Calculated properties

1. Pb6MgSe7 (I4/mmm): SevenNet-0 (machine-learned potential) C44 11.02 GPa, VRH Poisson's ratio 0.286, longitudinal wave velocity of the polycrystalline aggregate 2.996 km s⁻¹, v_t (polycrystal) 1.640 km s⁻¹, Debye temperature (elastic) 177.2 K
2. LiLuPtSn (F-43m): MACE-MPA-0 (machine-learned potential) longitudinal wave velocity of the polycrystalline aggregate 4.063 km s⁻¹, v_t (polycrystal) 2.157 km s⁻¹, Debye temperature (elastic) 272.7 K